DFT results

Ag₅Co in P4/mmm, tetragonal / EAM (force field) / mean atomic volume: 16 Å^3/atom
Pb₄HgSe₅ in R3̄m, rhombohedral / MACE-MPA-0 (machine-learned potential) / lowest optical-branch frequency at the BZ center (negative for an imaginary mode): 14.88 cm^-1
AlAgOSe in P4/nmm, tetragonal / r2SCAN (remark: doubtful: it includes the strain energy of another functional's geometry) / E_form: -1.1 eV per atom
Ag₃Hf in P4/nmm, tetragonal / revTPSS (remark: doubtful: it includes the strain energy of another functional's geometry) / E_form: 0.0 eV per atom